Q: What does DFT (r2SCAN) give for Zn4TeSe3 (space group Pm-3m)?
A: The density is 6.484 g/cc, the average nearest-neighbor distance ⟨dNN⟩ is 2.716 Å, the lattice constant a is 5.433 Å and the average Zn-site bond length (6 nearest neighbors) is 2.716 Å.

Q: What does DFT (r2SCAN) give for ZrHfO4 (space group P2_1/c)?
A: The density is 7.308 g/cc, the average nearest-neighbor distance ⟨dNN⟩ is 2.083 Å, the lattice constant a is 5.823 Å, the unit-cell parameter b is 4.843 Å, the cell length c is 5.821 Å and the interaxial angle β in the conventional cell is 112.5 deg.

Task: estimate the DFT (r2SCAN) result for NaCl-type CdS (+1% [110] uniaxial strain).
Answer: density 5.873 g/cc, average nearest-neighbor distance ⟨dNN⟩ 2.722 Å, minimum first-shell coordination distance d_min of S 2.722 Å, maximum distance from S to its first-shell neighbors 2.739 Å and average lateral strain -0.301 %
When unstrained CdS (wurtzite, zincblende) is measured, the density is 4.82 g/cm³ (300 K).

Q: What does DFT (r2SCAN) give for IrTi7 (space group Pm-3)?
A: The density is 6.703 g/cc, the average nearest-neighbor distance ⟨dNN⟩ is 2.578 Å, the lattice constant a is 5.074 Å and the d_avg (Ti site to first-shell neighbours) is 2.936 Å.

Q: What does DFT (r2SCAN) give for A15 PtMo3?
A: The density is 12.92 g/cc, the average nearest-neighbor distance ⟨dNN⟩ is 2.568 Å, the lattice constant a is 4.989 Å and the mean interatomic distance between platinum and its 12 nearest neighbouring atoms is 2.789 Å.
In experiments on it, a = 4.987 Å.

Task: estimate the DFT (r2SCAN) result for SrCaTe6 (space group P-4).
Answer: density 5.685 g/cc, average nearest-neighbor distance ⟨dNN⟩ 2.985 Å, lattice constant a 7.865 Å, cell length c 4.219 Å and d_avg (Te site to first-shell neighbours) 2.815 Å

Q: What does hybrid DFT (HSE06) give for PbCs2Sb2 (space group Ibam)?
A: The density is 4.791 g/cc, the average nearest-neighbor distance ⟨dNN⟩ is 3.344 Å, the lattice constant a is 8.201 Å, the unit-cell parameter b is 15.71 Å, the cell length c is 7.711 Å and the mean interatomic distance between lead and its 4 nearest neighbouring atoms is 2.923 Å.

Task: estimate the DFT (r2SCAN) result for Ta2Cu3IrAl2 (space group P4mm).
Answer: density 11.85 g/cc, average nearest-neighbor distance ⟨dNN⟩ 2.589 Å, lattice constant a 2.877 Å, cell length c 13.53 Å and average Cu-site bond length (14 nearest neighbors) 2.813 Å